Calculated properties

Formula  Symmetry  System  Functional  Result  lab value
CaMg14Nb  P-6m2  -  DFT (PBEsol)  lattice constant a 6.419 Å; lattice constant c 10.17 Å; density 2.165 g/cm³; mean distance to the nearest neighbour 3.060 Å; shortest distance from Ca to its first shell of neighbours 3.210 Å; longest distance from Ca to its first shell of neighbours 3.243 Å  -
Hf4CP4  I4/mmm  -1.2% biaxial strain in the (001) plane  DFT (PBEsol)  lattice constant a 4.500 Å; lattice constant c 20.54 Å; density 6.788 g/cm³; mean distance to the nearest neighbour 2.416 Å; shortest distance from Hf to its first shell of neighbours 2.250 Å; longest distance from Hf to its first shell of neighbours 2.519 Å  -
La2FeTiO6  P4/mmm  under 3 GPa pressure  DFT (PBE)  lattice constant a 5.559 Å; lattice constant c 3.891 Å; density 6.595 g/cm³; mean distance to the nearest neighbour 2.101 Å; shortest distance from Fe to its first shell of neighbours 1.945 Å; longest distance from Fe to its first shell of neighbours 2.002 Å  -
InS  Fm-3m  at 1 GPa  DFT (PBE)  lattice constant a 5.654 Å; density 5.398 g/cm³; mean distance to the nearest neighbour 2.827 Å; mean distance from the S site to its 6 nearest neighbours 2.827 Å  InS (Pnnm) at ambient pressure: density = 5.18 g/cm³